Mg3N [P6322] | PBE | mean density of states in a window of roughly ±0.2 eV centred on EF: 0.414 states/eV per atom
NiB [Cmcm], -3.6% biaxial strain in the (100) plane, other dimensions held | PBEsol | mean density of states in a window of roughly ±0.2 eV centred on EF: 0.265 states/eV per atom | mean Fermi velocity ⟨vF⟩: 4.611 10⁵ m/s | Drude ħω_p (rms average over x, y and z): 4.881 eV | ρ0λ averaged over transport directions: 11.52 10⁻¹⁶ Ω m² | strain energy Es: 46.33 meV per atom | average of the two in-plane principal stresses (tension taken as positive): -28.76 GPa